At the r2SCAN meta-GGA level, monoclinic LaHoS3 (P21/m) shows a hole mass (at 16° from the normal to the bc plane) of 0.44 m_e, a hole mass (along b) of 1.1 m_e and a hole mass (at 16° from c) of 1.6 m_e. At the r2SCAN meta-GGA level, WO2(SeO3) (Cc) shows a hole mass (along c) of 1.2 m_e, a hole mass (along b) of 1.6 m_e and a hole mass (normal to the bc plane) of 15 m_e. At the r²SCAN+rVV10 level, CuHP2O6 (C2/c) shows a hole mass (at 3° from the normal to the ab plane) of 6.2 m_e, a hole mass (along b) of 9.5 m_e and a hole mass (at 3° from a) of 11 m_e. At the r²SCAN+rVV10 level, triclinic C18H13NO2 (P-1) shows a hole mass (at 13° from a) of 4.2 m_e, a hole mass (at 15° from the normal to the ac plane) of 5.0 m_e and a hole mass (at 9° from c) of 18 m_e. At the r²SCAN+U level, monoclinic ferric niobate (P2/c) shows a hole mass (at 12° from c) of 1.6 m_e, a hole mass (at 12° from the normal to the bc plane) of 2.2 m_e and a hole mass (along b) of 6.6 m_e. According to r2SCAN meta-GGA, tetragonal aluminium antimonate (I41md) has a hole mass (in the ab plane) of 1.3 m_e and a hole mass (along c) of 1.9 m_e. According to r²SCAN+rVV10, UCl3F (C2/m) has a hole mass (at 11° from the normal to the ab plane) of 13 m_e, a hole mass (along b) of 17 m_e and a hole mass (at 11° from a) of 33 m_e. According to r2SCAN meta-GGA, monoclinic CdNbO3F (P21/m) has a hole mass (at 9° from the normal to the ab plane) of 3.5 m_e, a hole mass (along b) of 4.6 m_e and a hole mass (at 9° from a) of 7.0 m_e. At the r2SCAN meta-GGA level, Rb3AuGe4 (Pmmn) shows a hole mass (along c) of 0.21 m_e, a hole mass (along a) of 3.5 m_e and a hole mass (along b) of 48 m_e. According to r²SCAN+rVV10, Sr5Bi3H (I4/mcm) has a hole mass (in the ab plane) of 0.46 m_e and a hole mass (along c) of 20 m_e. At the r²SCAN+U level, monoclinic Rb2UI2Br4 (C2/m) shows a hole mass (at 18° from the normal to the bc plane) of 5.3 m_e, a hole mass (along b) of 7.8 m_e and a hole mass (at 18° from c) of 9.2 m_e. At the r2SCAN meta-GGA level, orthorhombic lutetium tungstate shows a hole mass (along c) of 29 m_e. At the r²SCAN+U level, monoclinic LiMoF4 (P21/c) shows a hole mass (at 17° from a) of 8.2 m_e, a hole mass (along b) of 14 m_e and a hole mass (at 17° from the normal to the ab plane) of 19 m_e. At the r²SCAN+rVV10 level, trigonal RbPbScCl6 (P-31c) shows a hole mass (in the ab plane) of 11 m_e and a hole mass (along c) of 28 m_e. According to r2SCAN meta-GGA, monoclinic Cs2Na2B10O17 (C2/c) has a hole mass (at 2° from c) of 2.8 m_e, a hole mass (along b) of 8.1 m_e and a hole mass (at 2° from the normal to the bc plane) of 15 m_e. According to r²SCAN+rVV10, monoclinic K2CeScSe4 (P2/m) has a hole mass (along b) of 18 m_e. According to r²SCAN+U, V2O2F3 (Cc) has a hole mass (along b) of 4.7 m_e and a hole mass (along c) of 6.0 m_e. At the r²SCAN+rVV10 level, AuAsO4 (Cc) shows a hole mass (at 12° from c) of 2.0 m_e, a hole mass (along b) of 7.9 m_e and a hole mass (at 12° from the normal to the bc plane) of 9.2 m_e. According to r²SCAN+U, orthorhombic Mn2(PO4)Cl (Pna21) has a hole mass (along b) of 16 m_e, a hole mass (along a) of 27 m_e and a hole mass (along c) of 28 m_e. According to r2SCAN meta-GGA, LuSb2O4Cl (P4/mmm) has a hole mass (in the ab plane) of 0.70 m_e and a hole mass (along c) of 1.5 m_e. According to r2SCAN meta-GGA, monoclinic Cu3F8 (P21/c) has a hole mass (at 18° from the normal to the bc plane) of 22 m_e, a hole mass (along b) of 33 m_e and a hole mass (at 18° from c) of 36 m_e. According to r²SCAN+U, monoclinic Li3Ti3VO8 (C2/m) has a hole mass (at 6° from a) of 2.1 m_e, a hole mass (along b) of 4.6 m_e and a hole mass (at 6° from the normal to the ab plane) of 7.1 m_e. According to r²SCAN+rVV10, triclinic NaAt·2H2O (P-1) has a hole mass (along [101]) of 1.4 m_e, a hole mass (at 22° from [011]) of 17 m_e and a hole mass (at 26° from [10−1]) of 48 m_e. According to r²SCAN+rVV10, orthorhombic NaAuNpSe3 (Cmcm) has a hole mass (along a) of 0.39 m_e, a hole mass (along c) of 1.6 m_e and a hole mass (along b) of 38 m_e.